Compound  System  Functional  Remark  Isotropic ⁶⁹Ga hyperfine coupling a [MHz]  Axial ⁶⁹Ga hyperfine coupling b (A∥ = a + 2b) [MHz]
gallium(III) nitride  Mn-F pair (Mn_Ga–Fᵢ), charge -1, spin 2, about Cs symmetry, nucleus: Ga with 4 N at 1.94 to 1.96 Å, 3.2 Å from the atom with the most spin  DD-PBE0 on HSE06 geometries  the isotropic part lacks core polarization  17.8  1.21